Calculated properties

cubic ZrIrCoAl (F-43m, No. 216) was studied in HSE12s, where its volume per atom equals 15.3 Å3/atom.
monoclinic Bi2Sb2S2Te3Se (Cm, No. 8) was studied in DFT (LDA) (remark: doubtful: it includes the strain energy of another functional's geometry), where its formation energy from the elements equals -0.22 eV atom⁻¹.